Computed values

At the DD-r2SCAN level, the C-Sn pair (CO–SnHf) in monoclinic HfO2 (P2_1/c, #14) (O site with 4 Hf ligands, mean bond length 2.20 Å, net spin moment 2 μB when the charge is 0 and 1 μB when it is -1, metastable geometry at charge 0) (remark: one charge is never the lowest (negative U)) shows a ΔQ (0/-1) of 2.63 amu^½ Å and a largest single-atom relaxation between charge states 0 and -1 of 0.11 angstrom.
At the DD-r2SCAN level, Si on Al's site next to a vacancy of N in wurtzite AlN (P63mc) (net spin 1 μB at charge +1 and 0 μB at charge 0) shows a ΔQ (+1/0) of 1.42 amu^½ Å and a largest single-atom relaxation between charge states +1 and 0 of 0.12 angstrom.
At the HSE06+D3(BJ) level, an O vacancy near the interface of an amorphous Al2O3 layer on a WSe2 monolayer (d = 4.8 Å from interface 1 into a-Al2O3, local coordination 3 × Al) (remark: one site in one model; one charge is only metastable; includes a wider rearrangement of the stack; a lower structure may be missing; this method missed its lab check; includes rebonding) shows a ΔQ (+2/+1) of 13.6 amu^½ Å.
At the DFT-HSE06 level, vanadium substituting for Ti in rutile TiO2 (P4_2/mnm, #136) (overall spin moment 1 μB when the defect charge is 0, 2 μB when it is -1) (remark: depends on the cell's size) shows a ΔQ (0/-1) of 4.01 amu^½ Å and a largest single-atom relaxation between charge states 0 and -1 of 0.21 angstrom.
According to HISS, interstitial N in bixbyite In2O3 (Ia-3) (net spin 1 μB at charge +2 and 2 μB at charge +1) has a ΔQ (+2/+1) of 7.88 amu^½ Å and a largest single-atom relaxation between charge states +2 and +1 of 1.07 angstrom.
At the DFT-HSE06 level, the oxygen vacancy (V_O) close to the interface of indium-terminated InP(001) with HfO2 (0.3 Å into the amorphous HfO2 from interface 1, the upper cation-terminated (001) face of InP against HfO2, at a site bonded to 1 Hf + 2 In) (remark: one site in one model; one charge is only metastable; includes a wider rearrangement of the stack; not converged with the cell's size; a lower structure may be missing; this method missed its lab check; includes rebonding) shows a ΔQ (+2/0) of 25.1 amu^½ Å.
At the DFT-HSE06 level, a native O interstitial (O_i) in beta-Ga2O3 (C2/m, #12) (N↑ − N↓ equivalent to 1 μB at q = -1 and 0 μB at q = -2, higher-lying local minimum at q = -2) (remark: one charge is never the lowest (negative U)) shows a ΔQ (-1/-2) of 5.03 amu^½ Å and a largest single-atom relaxation between charge states -1 and -2 of 0.41 angstrom.
According to DFT-r2SCAN, the Be-vacancy pair (BeC–VC) in cubic diamond (C) (overall spin moment 0 μB when the defect charge is 0, 1 μB when it is -1) has a ΔQ (0/-1) of 0.94 amu^½ Å and a largest single-atom relaxation between charge states 0 and -1 of 0.29 angstrom.
According to HISS, the Ca-Mn pair (CaGa–MnGa) in wurtzite GaN (overall spin moment 4 μB when the defect charge is -1, 5 μB when it is -2) (remark: the pair isn't bound at some charges) has a ΔQ (-1/-2) of 1.48 amu^½ Å and a largest single-atom relaxation between charge states -1 and -2 of 0.21 angstrom.
At the DFT-HSE06 level, the P-vacancy pair (PSi–VGe) in zincblende SiGe (alloy with ordered site occupancy, spin-only moment 0 μ_B at charge state -1, 1 μ_B at charge state -2) (remark: the same atoms are lower as another defect) shows a ΔQ (-1/-2) of 2.44 amu^½ Å and a largest single-atom relaxation between charge states -1 and -2 of 0.19 angstrom.
At the DFT-HSE06 level, interstitial hydrogen near the interfaces of a ZrO2/SiO2 bilayer dielectric on Si(001) (1.0 Å deep in a-ZrO2 from interface 3, the 2nd SiO2/ZrO2 interface, bonded to 1 O at q = +1, to 2 Zr at q = -1) (remark: one site in one model; one charge is only metastable; the H stays a proton, with its electrons on the stack's own atoms; this method missed its lab check; includes rebonding) shows a ΔQ (+1/0) of 6.1 amu^½ Å.
At the DFT-HSE06 level, Fe on Si's site in 4H-SiC (P63mc) (on the hexagonal site of Si, net spin 4 μB at charge 0 and 5 μB at charge -1) shows a ΔQ (0/-1) of 0.64 amu^½ Å and a largest single-atom relaxation between charge states 0 and -1 of 0.05 angstrom.